zinc-blende AlAs, defect pair of Si incorporated on the Al sublattice and an As vacancy (Si_Al–V_As), charge 0, atom: Al with 3 As at 2.47 to 2.52 Å, 2.1 Å from the defect; HSE06 ΔSCF on r²SCAN geometries (remark: such values missed their lab check, which had only other elements; one k-point can split like atoms by about 0.3 eV); ΔEB(Al 2p) relative to the perfect crystal 0.13 eV
corundum (Al₂O₃), defect pair of Y incorporated on the Al sublattice and an O vacancy (Y_Al–V_O), charge +2, atom: Al with 5 O at 1.76 to 1.93 Å, 2.2 Å from the defect; HSE06 ΔSCF on r²SCAN geometries (remark: such values missed their lab check, which had only other elements); ΔEB(Al 2p) relative to the perfect crystal 0.90 eV
Si₃N₄/Al₀.₂₅Ga₀.₇₅N (polar faces), Al atom (bonded to 1 H at 1.76 Å and 4 N at 1.93 to 1.98 Å; bonded to the added H; 5.8 Å into the Al0.25Ga0.75N from the interface at the metal face (0001) of Al0.25Ga0.75N) at interstitial H (charge -1; 5.1 Å into the Al0.25Ga0.75N from the interface at the metal face (0001) of Al0.25Ga0.75N) in a stack; r²SCAN ΔSCF on HSE06 geometries (remark: atoms' shifts narrowly missed their lab check; one small model of the interface; the frozen core made Al's shifts 12% off in test molecules); ΔBE(Al 2p) vs. the interior average of defect-free Al₀.₂₅Ga₀.₇₅N -0.66 eV
Al₂O₃/Al₀.₂₅Ga₀.₇₅N(0001) interface, Al atom (bonded to 5 O at 1.80 to 2.08 Å; 1.9 Å from the defect's centre; 2.9 Å into the amorphous Al2O3 from the interface at the Ga face (0001) of Al0.25Ga0.75N) at an O vacancy (charge 0; 3.0 Å into the amorphous Al2O3 from the interface at the Ga face (0001) of Al0.25Ga0.75N) in a stack; PBEsol ΔSCF on HSE06 geometries (remark: atoms' shifts narrowly missed their lab check; one small model of the interface; the glass has partly ordered; the frozen core made Al's shifts 12% off in test molecules; includes this model's interface dipole); ΔBE(Al 2p) vs. the interior average of defect-free Al₀.₂₅Ga₀.₇₅N -0.03 eV; Al 2p initial-state shift with respect to the average binding energy in the interior of the Al₀.₂₅Ga₀.₇₅N without the defect -0.06 eV; ΔEB(Al 2p), final-state component, referred to the average line inside the Al₀.₂₅Ga₀.₇₅N in the defect-free structure 0.03 eV
rhombohedral perovskite LaAlO₃, Ca incorporated on the La sublattice (Ca_La), charge -1, atom: Al with 6 O at 1.89 to 1.92 Å, 3.3 Å from the defect; HSE06 ΔSCF on r²SCAN geometries (remark: such values missed their lab check, which had only other elements); ΔEB(Al 2p) relative to the perfect crystal -0.13 eV
amorphous Al₂O₃ on an amorphous InGa₃Zn₂O₈ substrate, Al atom (bonded to 4 O at 1.76 to 2.02 Å and 1 S at 2.26 Å; bonded to the added S; 0.1 Å into the amorphous InGa3Zn2O8 from the interface) at an O vacancy with added S (charge 0; 0.6 Å into the amorphous Al2O3 from the interface) in a stack; r²SCAN ΔSCF on HSE06 geometries (remark: atoms' shifts narrowly missed their lab check; one small model of the interface; includes a wider rearrangement of the stack; the frozen core made Al's shifts 12% off in test molecules; includes this model's interface dipole); ΔEB(Al 2p) referenced to the average line position inside the a-Al₂O₃ layer without the defect -0.52 eV